First-principles data

We ran r²SCAN on r²SCAN+rVV10 geometries on the reaction Al-O + H2 → Al-H + H-O of one molecule with one Al-O bond in amorphous phase of HfAl2O5 (single site chosen for a low-energy product: bond length 1.73 Å, Al under attack bound to 4 O, departing O bound to 3 Al with angles of 116° and 125° to that bond) (remark: barely checked against measurements; a learned potential made the glass; probably about 0.2 eV too low, to judge by coupled cluster on molecules; the search is unsure in glasses with a metal; the attacked bond doesn't fully break) and found that its E_TS (vs. free gas + empty glass) is 1.57 eV and its barrier to reaction from the molecule's energetically most favourable state beside the bond is 0.97 eV.